Within r2SCAN, an O atom (bonded to 3 In and 1 Zn; 3.59 Å from the defect) at an O vacancy (charge 0; the missing O was bonded to 3 In and 1 Zn; nearest metals Zn at 1.6 Å, In at 2.0 Å, In at 2.0 Å, In at 2.9 Å and In at 3.1 Å) in amorphous In-Zn oxide (In:Zn = 1:1) (remark: such values missed their lab check; a learned potential made the glass) is found to have a ¹⁷O quadrupole coupling C_Q (eQV_zz/h) of 3.64 MHz and an electric-field-gradient (EFG) asymmetry η of 0.60.

Within LAK on r2SCAN geometries, an O atom (bonded to 4 Zn; 3.07 Å from the defect) at two interstitial H from a split H2 (charge 0; as one H on metal and a hydroxyl; the metals nearest to either H are Zn at 1.6 Å, Zn at 1.7 Å, Zn at 2.5 Å, Zn at 2.5 Å and In at 2.7 Å) in amorphous In-Zn-O with In:Zn = 1:3 (remark: such values missed their lab check; a learned potential made the glass; includes a lasting rearrangement of the glass) is found to have a ¹⁷O quadrupole coupling C_Q (eQV_zz/h) of -1.40 MHz.

An O atom (bonded to 3 Ga; 2.83 Å from the defect) at interstitial H (charge -1; as H on metal; nearest metals Ga at 1.6 Å, Ga at 2.1 Å, In at 3.1 Å, Ga at 3.3 Å and Ga at 3.4 Å) in amorphous mixed oxide of indium, gallium and zinc in the atomic proportions 1:4:1 was studied in LAK on r2SCAN geometries (remark: such values missed their lab check; a learned potential made the glass; usually not the lowest form at this charge; includes a lasting rearrangement of the glass), where its ¹⁷O quadrupole coupling C_Q (eQV_zz/h) equals 4.54 MHz.

An O atom (of a hydroxyl; neighbours Ga at 1.97 Å (which has 5 O), In at 2.22 Å (6 O), In at 2.47 Å (6 O); H at 0.975 Å; 0.97 Å from the defect) at interstitial H (charge +1; as a hydroxyl; nearest metals Ga at 2.4 Å, In at 2.6 Å, Ga at 2.7 Å, Ga at 2.7 Å and In at 3.2 Å) in amorphous In-Ga-Zn oxide (In:Ga:Zn = 3:2:1) was studied in HSE06 on r2SCAN geometries (remark: such values missed their lab check; a learned potential made the glass; the sign means little, as η is near 1), where its ¹⁷O quadrupole coupling C_Q (eQV_zz/h) equals -5.91 MHz and its electric-field-gradient (EFG) asymmetry η equals 0.91.

An O atom (bonded to 3 In; 3.41 Å from the defect) at an O vacancy (charge 0; the missing O was bonded to 2 In and 2 Zn; nearest metals Zn at 1.8 Å, In at 1.9 Å, Zn at 2.1 Å, In at 2.4 Å and Ga at 3.4 Å) in amorphous mixed oxide of indium, gallium and zinc in the atomic proportions 4:2:3 was studied in LAK on r2SCAN geometries (remark: such values missed their lab check; a learned potential made the glass), where its ¹⁷O quadrupole coupling C_Q (eQV_zz/h) equals 4.78 MHz.

An O atom (bonded to 1 Ga and 3 Zn at 1.86 to 2.09 Å) in amorphous Ga-Zn-O with Ga:Zn = 1:1 (defect-free, quenched sample 5) was studied in r2SCAN (remark: such values missed their lab check; a learned potential made the glass), where its ¹⁷O quadrupole coupling C_Q (eQV_zz/h) equals 3.78 MHz and its electric-field-gradient (EFG) asymmetry η equals 0.32.

An O atom (bonded to 2 Ga and 1 Zn at 1.79 to 1.95 Å) in amorphous In-Ga-Zn oxide (In:Ga:Zn = 1:3:6) (defect-free, quenched sample 8) was studied in HSE06 on r2SCAN geometries (remark: such values missed their lab check; a learned potential made the glass), where its ¹⁷O quadrupole coupling C_Q (eQV_zz/h) equals 4.18 MHz.

Within r2SCAN, an O atom (bonded to 1 In and 2 Ga; 3.16 Å from the defect) at interstitial H (charge -1; as a hydroxyl; nearest metals Zn at 2.3 Å, Zn at 2.4 Å, Ga at 2.6 Å, Zn at 2.8 Å and Ga at 3.1 Å) in amorphous mixed oxide of indium, gallium and zinc in the atomic proportions 1:2:1 (remark: such values missed their lab check; a learned potential made the glass; metals trap two of the electrons, and in HSE06 such forms are almost never as stable as charge +1) is found to have a ¹⁷O quadrupole coupling C_Q (eQV_zz/h) of 4.48 MHz and an electric-field-gradient (EFG) asymmetry η of 0.46.